{"compound": "post-perovskite Fe2O3", "space_group": "Cmcm", "system": "-0.8% biaxial strain in the (001) plane", "method": "PBEsol+DMFT", "highest long-lived on-site d-electron moment in the paramagnetic (PM) phase [μ_B]": 4.735, "maximum short-time (τ = 0) d-shell moment [μ_B]": 4.759}
{"compound": "V₃Fe₄", "space_group": "I4/mmm", "system": "(001) biaxial strain, ε = +1%", "method": "PBEsol+DMFT", "highest long-lived on-site d-electron moment in the paramagnetic (PM) phase [μ_B]": 1.211, "maximum short-time (τ = 0) d-shell moment [μ_B]": 2.054, "quasi-particle mass in units of the bare band mass": 2.695}
{"compound": "ZnNi₅", "space_group": "Cmmm", "method": "PBEsol+DMFT", "highest long-lived on-site d-electron moment in the paramagnetic (PM) phase [μ_B]": 0.249, "maximum short-time (τ = 0) d-shell moment [μ_B]": 1.012, "quasi-particle mass in units of the bare band mass": 2.053}
{"compound": "BaSrNiSbO₆", "space_group": "F4̄3m", "system": "(001) biaxial strain, ε = -1%", "method": "PBEsol+DMFT", "highest long-lived on-site d-electron moment in the paramagnetic (PM) phase [μ_B]": 0.668, "maximum short-time (τ = 0) d-shell moment [μ_B]": 1.379, "quasi-particle mass in units of the bare band mass": 2.475}
{"compound": "VPt₅Ag₂", "space_group": "I4/mmm", "method": "PBEsol+DMFT", "highest long-lived on-site d-electron moment in the paramagnetic (PM) phase [μ_B]": 0.609, "maximum short-time (τ = 0) d-shell moment [μ_B]": 1.932, "quasi-particle mass in units of the bare band mass": 1.196}
{"compound": "Pt₅Ni₂", "space_group": "I4/mmm", "system": "uniaxial [110] strain of +1.5%, laterally clamped", "method": "PBEsol+DMFT", "highest long-lived on-site d-electron moment in the paramagnetic (PM) phase [μ_B]": 0.371, "maximum short-time (τ = 0) d-shell moment [μ_B]": 1.044, "quasi-particle mass in units of the bare band mass": 1.436}
{"compound": "quaternary Heusler CrFeCoGe", "system": "(001) biaxial strain, ε = +1.6%", "method": "PBEsol+DMFT", "highest long-lived on-site d-electron moment in the paramagnetic (PM) phase [μ_B]": 2.194, "maximum short-time (τ = 0) d-shell moment [μ_B]": 2.781}
{"compound": "NbMoWReSe₈", "space_group": "Pmm2", "system": "(010) biaxial strain, ε = -0.75%", "method": "PBEsol+DMFT", "highest long-lived on-site d-electron moment in the paramagnetic (PM) phase [μ_B]": 0.126, "maximum short-time (τ = 0) d-shell moment [μ_B]": 1.698, "quasi-particle mass in units of the bare band mass": 1.023}
{"compound": "Ni₃Cu₇", "space_group": "C2/m", "method": "PBEsol+DMFT", "highest long-lived on-site d-electron moment in the paramagnetic (PM) phase [μ_B]": 0.198, "maximum short-time (τ = 0) d-shell moment [μ_B]": 0.975, "quasi-particle mass in units of the bare band mass": 1.506}
{"compound": "SrNi₂O₆", "space_group": "P3̄1m", "method": "PBEsol+DMFT", "highest long-lived on-site d-electron moment in the paramagnetic (PM) phase [μ_B]": 0.130, "maximum short-time (τ = 0) d-shell moment [μ_B]": 1.255, "quasi-particle mass in units of the bare band mass": 1.089}
{"compound": "WRh", "space_group": "Amm2", "method": "PBEsol+DMFT", "highest long-lived on-site d-electron moment in the paramagnetic (PM) phase [μ_B]": 0.055, "maximum short-time (τ = 0) d-shell moment [μ_B]": 1.278, "quasi-particle mass in units of the bare band mass": 1.043}
{"compound": "C14 TaCo2", "space_group": "P63/mmc", "system": "+4.5% uniaxial strain along [11-20]", "method": "PBEsol+DMFT", "highest long-lived on-site d-electron moment in the paramagnetic (PM) phase [μ_B]": 0.327, "maximum short-time (τ = 0) d-shell moment [μ_B]": 1.503, "quasi-particle mass in units of the bare band mass": 1.403}
{"compound": "Ir2PtNi", "space_group": "I-4m2", "method": "PBEsol+DMFT", "highest long-lived on-site d-electron moment in the paramagnetic (PM) phase [μ_B]": 0.206, "maximum short-time (τ = 0) d-shell moment [μ_B]": 1.057, "quasi-particle mass in units of the bare band mass": 1.283}
{"compound": "B2 iron monoaluminide", "method": "PBEsol+DMFT", "highest long-lived on-site d-electron moment in the paramagnetic (PM) phase [μ_B]": 0.586, "maximum short-time (τ = 0) d-shell moment [μ_B]": 1.730, "quasi-particle mass in units of the bare band mass": 1.724}
{"compound": "AlNi₂Cu₅", "space_group": "C2/m", "method": "PBEsol+DMFT", "highest long-lived on-site d-electron moment in the paramagnetic (PM) phase [μ_B]": 0.065, "maximum short-time (τ = 0) d-shell moment [μ_B]": 0.943, "quasi-particle mass in units of the bare band mass": 1.217}
{"compound": "SrTi₂O₄", "space_group": "Cmcm", "system": "lattice parameters set to CaTi₂O₄ values", "method": "PBEsol+DMFT", "highest long-lived on-site d-electron moment in the paramagnetic (PM) phase [μ_B]": 0.205, "maximum short-time (τ = 0) d-shell moment [μ_B]": 1.337, "quasi-particle mass in units of the bare band mass": 1.402}
{"compound": "Y₅ScIr₃Pd₃", "space_group": "Imm2", "method": "PBEsol+DMFT", "highest long-lived on-site d-electron moment in the paramagnetic (PM) phase [μ_B]": 0.015, "maximum short-time (τ = 0) d-shell moment [μ_B]": 0.733, "quasi-particle mass in units of the bare band mass": 1.004}
{"compound": "RbRuO₃", "space_group": "R3̄m", "system": "lattice parameters set to KRuO₃ values", "method": "PBEsol+DMFT", "highest long-lived on-site d-electron moment in the paramagnetic (PM) phase [μ_B]": 0.261, "maximum short-time (τ = 0) d-shell moment [μ_B]": 1.613, "quasi-particle mass in units of the bare band mass": 1.263}
{"compound": "Mn2Fe5Pt", "space_group": "P4mm", "method": "PBEsol+DMFT", "highest long-lived on-site d-electron moment in the paramagnetic (PM) phase [μ_B]": 3.163, "maximum short-time (τ = 0) d-shell moment [μ_B]": 3.421}
{"compound": "NaNbS2", "space_group": "P-6m2", "method": "PBEsol+DMFT", "highest long-lived on-site d-electron moment in the paramagnetic (PM) phase [μ_B]": 0.000, "maximum short-time (τ = 0) d-shell moment [μ_B]": 1.657}
{"compound": "Lu₂CrAlO₆", "space_group": "P4/mmm", "method": "PBEsol+DMFT", "remark": "not the ground state", "highest long-lived on-site d-electron moment in the paramagnetic (PM) phase [μ_B]": 2.795, "maximum short-time (τ = 0) d-shell moment [μ_B]": 2.960}
{"compound": "TaW2Mo3Co7", "space_group": "R3m", "method": "PBEsol+DMFT", "highest long-lived on-site d-electron moment in the paramagnetic (PM) phase [μ_B]": 0.491, "maximum short-time (τ = 0) d-shell moment [μ_B]": 1.786, "quasi-particle mass in units of the bare band mass": 1.392}
{"compound": "FeCoNi₄", "space_group": "P2₁/m", "method": "PBEsol+DMFT", "highest long-lived on-site d-electron moment in the paramagnetic (PM) phase [μ_B]": 2.437, "maximum short-time (τ = 0) d-shell moment [μ_B]": 2.700}
{"compound": "RuCo₃Ni₂", "space_group": "Amm2", "method": "PBEsol+DMFT", "highest long-lived on-site d-electron moment in the paramagnetic (PM) phase [μ_B]": 1.089, "maximum short-time (τ = 0) d-shell moment [μ_B]": 1.708, "quasi-particle mass in units of the bare band mass": 2.261}